rev-vdW-DF2 gives the band of the symmetric Ge-H stretch of GeH3 bonded to Ge (one mode per cell) at the reacting site before the step GeH3* → GeH* + H2(g) (at the two atoms of one dimer (Ge-GeH3 and Ge-H)) on Ge(001)-2×1 with all other surface sites capped by H (2.6 nm² surface cell) a harmonic frequency of 2037 1/cm.
r2SCAN+rVV10 predicts that one H2 molecule in amorphous sp²-bonded BN (at one cell's bottleneck, in a ring of 7 B and 7 N atoms, centred 1.66 Å from the nearest atom of the undisturbed glass, closest contact H to N 1.98 Å) (remark: the glass is a bond-switching model; bonds of the glass change; for the intact gas, which may also react with the glass) has a hop distance over the barrier of 5.2 Å, a maximum displacement of any glass atom between the initial and final states of the hop of 0.1 Å, a migration energy Em for that individual jump from its shallower side, computed with coarser settings of 0.76 eV and a diffusion barrier of that individual hop from its more stable site, with coarser settings of 1.47 eV.
DFT (PBEsol) gives interstitial H in a stack of monoclinic HfO2(010) between W(110) electrodes with 5.6 more O per nm² (1.3 Å from the electrode's outer plane at interface 1, 9.4×10¹³ per cm²) (remark: one site in one model; only its sign was checked against measurements) an electron barrier shift (positive for an increase in effective work function) of -0.03 eV.
r2SCAN meta-GGA gives an O atom (bonded to 1 Ga and 2 Zn; 1.62 Å from the defect) at interstitial H (charge +1; as a hydroxyl; nearest metals Ga at 2.5 Å, Zn at 2.6 Å, Zn at 2.6 Å, Zn at 2.7 Å and Zn at 2.7 Å) in amorphous In-Ga-Zn oxide (In:Ga:Zn = 1:3:2) (remark: not checked against measurements; a learned potential made the glass; without the cell's charged background, about 0.2 eV higher per unit of positive charge; with the core hole its sign may differ) an initial-state contribution to the O 1s binding energy shift from the average over O atoms in the defect-free film of 0.03 eV and a ΔEB(O 1s, initial state) with respect to the same site in the defect-free cell of 0.40 eV.